Computed values

With HSE06, we obtain for Hf on La's site next to a vacancy of La in hexagonal La2O3 [P-3m1] (charge -1, spin 1/2, about C1 symmetry, nucleus: Hf with 6 O at 2.07 to 2.15 Å, part of the defect, 3.37 Å from the atom with the most spin) (remark: this charge is never the stable one; not fully relaxed; the isotropic part lacks core polarization) a smallest-magnitude principal value of the ¹⁷⁷Hf hyperfine tensor of -11.4 MHz, a ¹⁷⁷Hf HFC principal value A_ii (second largest in magnitude) of -13.2 MHz and a principal component of A(¹⁷⁷Hf) with the largest absolute value of -14.5 MHz.